{"formula": "NaFeAlH₆ (sodium iron aluminum hydride)", "sg": "#216", "case": "(110) facet, spin-unpolarized", "xc": "r2SCAN", "remark": "perhaps lowered by a distortion", "E_surf [J m-2]": 0.15}
{"formula": "As₂GeS₆Tl₂", "sg": "#147", "xc": "HSE06", "calculated min. direct gap [eV]": 1.46}
{"formula": "YN (yttrium nitride)", "sg": "#194", "experimental value": "YN (Fm-3m): band gap 1.5 eV", "xc": "HSE06", "calculated energy band gap [eV]": 1.68}
{"formula": "intermetallic ThPd₃", "sg": "#221", "xc": "r2SCAN", "volumetric mass density [g/cc]": 12.36, "formation energy with respect to competing phases [meV atom⁻¹]": 42, "atomization energy per atom [eV per atom]": 5.46, "total DOS at the Fermi energy [per eV per atom]": 0.38}
{"formula": "Rh₂InSi (rhodium indium silicide)", "sg": "#59", "xc": "r2SCAN", "formation energy from the elements [eV per atom]": -0.68}
{"formula": "Mg₂NbN₃ (magnesium niobium nitride)", "sg": "#15", "xc": "the RPA on the volume (on r²SCAN's orbitals)", "volume in the random-phase approximation [Å3/atom]": 12.28}
{"formula": "CrF₃ (chromium fluoride)", "sg": "#74", "xc": "r²SCAN+U", "magnetization M [Bohr magnetons per atom]": 0.00}
{"formula": "Mg₂Ta₂O₇ (magnesium tantalum oxide)", "sg": "#14", "xc": "r2SCAN", "average volume per atom [Å3/atom]": 11.3}
{"formula": "L12 Fe₃Ni", "case": "(221) facet", "xc": "r2SCAN", "vacuum work function [eV]": 4.40}
{"formula": "Cl₂H₆MgN₂", "sg": "#74", "xc": "r²SCAN+rVV10", "compression modulus [GPa]": 25}
{"formula": "Pb2HfZrO6", "sg": "R3", "xc": "r2SCAN", "compression modulus [GPa]": 88}
{"formula": "Li₂MnH₄ (lithium manganese hydride)", "sg": "#65", "xc": "r2SCAN", "average E_des (full H₂ desorption) [eV per molecule]": 1.03, "theoretical weight loss on complete H₂ release [%]": 5.53}
{"formula": "AsCuHfSi", "sg": "#129", "xc": "r2SCAN", "compression modulus [GPa]": 136}
{"formula": "KLiTiF₆ (potassium lithium titanium fluoride)", "sg": "#149", "xc": "r2SCAN", "volumetric mass density [g/cc]": 2.60, "formation energy with respect to competing phases [meV atom⁻¹]": 8, "atomization energy per atom [eV per atom]": 4.89}
{"formula": "Ti2Ta3W", "sg": "P-1", "case": "(10-1) surface", "xc": "r2SCAN", "E_surf [J m-2]": 2.58}
{"formula": "Na2BaCuV2O8", "sg": "C2/c", "xc": "r2SCAN", "modulus of elasticity in shear [GPa]": 33.8, "Young modulus [GPa]": 88}